Q: What does r2SCAN on HSE06 geometries give for the (C(Si)–Mg(Si)) defect complex in 4H-SiC (4H polytype, charge -1, spin 1/2, on the quasi-cubic site of Si and the quasi-cubic site of Si, about C1 symmetry, nucleus: Si with 4 C at 1.86 to 1.93 Å, 1.93 Å from the atom with the most spin, mean of 2 alike) (remark: the isotropic part lacks core polarization)?
A: The ²⁹Si isotropic hyperfine coupling constant is 27.0 MHz and the A_dip(²⁹Si) (A∥ = A_iso + 2A_dip) is 0.61 MHz.

Task: estimate the rev-vdW-DF2 result for the band of the Si-O stretch of O bonded to two Hf and Si (one mode per cell) at the reacting site after the step O-H* + SiMe3(NMe2) → O-SiMe3* + HNMe2 on hydroxylated m-HfO2(-111) with 2.3 terminal and 2.3 bridging OH groups per nm² (1.3 nm² supercell) (remark: such values missed their lab check in r2SCAN+rVV10; the product may have lower forms).
Answer: harmonic frequency 870 cm-1

Q: What does harmonic transition-state theory on r2SCAN+rVV10//rev-vdW-DF2 give for the elementary step RhH(CO)4* + * → Rh(CO)4* + H* on Rh(111) (remark: the same calculation in rev-vdW-DF2 missed its lab check on barriers; it probably has a faster way to split; the slab's lower magnetic state isn't used)?
A: The base-10 logarithm of the reactive sticking coefficient at 300 °C is 0.0.

Task: estimate the optB88-vdW//rev-vdW-DF2 result for CH3OH on Ir(211) at an initial Cp coverage of 1.6 nm⁻² (1.82 nm² surface supercell) (remark: the same calculation in rev-vdW-DF2 missed its lab check on clean surfaces).
Answer: ΔE_ads (negative for stable adsorption) -0.82 eV

Task: estimate the rev-vdW-DF2 on r2SCAN+rVV10 geometries result for the reaction Na-O + NH3 → Na-NH2 + H-O of one molecule with one Na-O bond in Na2Si2O5 glass (attack at Na in 5-fold O coordination, breaking a typical 2.24 Å bond to O, which has 1 Si and 3 Na nearest neighbors and bond angles of 86°, 116° and 120° with that bond) (remark: barely checked against measurements; a learned potential made the glass; other bonds change too; probably about 0.2 eV too low, to judge by coupled cluster on molecules; the search is unsure in glasses with a metal; the attacked bond doesn't fully break; includes a lasting rearrangement of the glass; a higher saddle may lie on the way).
Answer: transition state energy E_TS (referenced to the free gas and pristine glass) 1.90 eV

Task: estimate the ωB97X-D3(BJ) result for the reactant complex of the gas-phase oxidative addition Rh(acac) + Cl2 → Rh(acac)Cl2 (triplet; acac: acetylacetonate).
Answer: sum of Hirshfeld atomic charges Σq over the fragment from reactant 1 -0.04 e and sum of atomic spin populations over the first reactant 1.97

Task: estimate the r²SCAN result for the nitrogen vacancy with an added fluorine atom near the interface of Si3N4 deposited on the polar faces of Al0.25Ga0.75N (cation-polar (0001) Al0.25Ga0.75N/Si3N4 interface #1, site 1.4 Å into Al0.25Ga0.75N) (remark: one site in one model; shallow levels aren't counted).
Answer: equilibrium charge state with E_F = E_VBM of Al0.25Ga0.75N 2 e and stable defect charge state at E_F = E_C of Al0.25Ga0.75N 0.00 e

Task: estimate the r²SCAN result for interstitial H in amorphous In-Sc oxide (In:Sc = 5:1) (remark: a learned potential made the glass; not checked against measurements).
Answer: std. dev. over sites of the lowest single-hop barrier for the proton to move to another O, charge +1 0.26 eV